Within hybrid DFT (HSE06), ordered Mg0.5Zn0.5Al2Se4 (F-43m) (remark: doubtful: it includes the strain energy of another functional's geometry) is found to have an energy of mixing from ZnAl2Se4 and MgAl2Se4 in the Fd-3m structure of 1.274 meV/atom.